Cd2HgTe3 in Cmc21, (110) surface, 13.8 Å film
functional: PBEsol
computed band gap: 1.0 eV

Sn₄GeS₅Se₅, neutral S vacancy defect (Vac(S)) (site 2 of 5) in a sheet, supercell size: 30 atoms
functional: r2SCAN
computed widest gap near the Fermi level: 1.118 eV
computed gap between filled and empty levels: 1.118 eV

AgGaSeTe in I212121, Cu substituting for Ag, 25% Cu
functional: DD-PBE0
remark: doubtful: differences from other cells or methods may come from unequal k-meshes, smearings or other settings
computed widest gap near the Fermi level: 0.995 eV
computed gap between filled and empty levels: 0.995 eV

Pu2Ni2Sn in P4/mbm, (100) surface, 7.0 Å film
functional: PET-OMat-S (machine-learned potential)
remark: not the ground state
surface energy: 1.2 J/m²

Cd₂P₂O₇ in #2, neutral O vacancy defect (Vac(O)) (site 1 of 7), supercell size: 44 atoms
functional: HSE12s+SOC
computed widest gap near the Fermi level: 4.121 eV
computed gap between filled and empty levels: 4.121 eV

Sr₃PbO₅ in #215
functional: MACE-MPA-0 (machine-learned potential)
shear modulus (Hill average): 15.28 GPa
Young's modulus (Hill average): 42.88 GPa
elastic constant C11: 87.68 GPa
elastic constant C12: 66.36 GPa
elastic constant C44: 19.46 GPa
highest zone-centre vibration of the computed cell: 561.8 cm⁻¹

MgZn5S5Se in Pm, neutral S vacancy (site 5 of 5), 24-atom cell, from the pure elements
functional: PBEsol+D3(BJ)
remark: doubtful: it includes the strain energy of another functional's geometry
formation energy: 4.3 eV

TaSn₂PtSe₈ in #6, two-dimensional structure, 1L nanosheet
functional: LDA
work function: 5.5 eV

KCdSbCl₆ in #149, neutral Sb interstitial (Sbᵢ), 27-atom cell, chemical potentials of the pure elements
functional: MACE-MPA-0 (machine-learned potential)
formation energy: 1.6 eV

Mg2CdZnO4 in P4/mmm, neutral Zn vacancy, 32-atom cell, from the pure elements
functional: MS0
remark: doubtful: it includes the strain energy of another functional's geometry
formation energy: 3.0 eV

Tl₃AlGa₂Se₄Te₂ in #8
functional: HSE06+D3(BJ)
remark: doubtful: it includes the strain energy of another functional's geometry
energy of mixing from Tl3Ga3Se4Te2 and Tl3Al3Se4Te2 in the Cm structure: 2.751 meV/atom

LaCo2Zn5 in Immm
functional: BEEF-vdW
computed band gap: 0.0 eV

Ir₁₃AuRh₂ in #51, middle pair
functional: HSE06
remark: doubtful: it includes the strain energy of another functional's geometry
interaction energy of the pair (negative for attraction): 0.034 eV

Cd₂Zn₃S₃Se₂ in #160, (112̄0) face, t_film = 6.0 Å
functional: HSE06
computed band gap: 2.8 eV

AgInSeSO₈ in #8
functional: r2SCAN
mean electron effective mass: 0.47 electron masses

TiMo₃ in #65, (010) face, t_film = 9.0 Å
functional: PBEsol
work function: 4.7 eV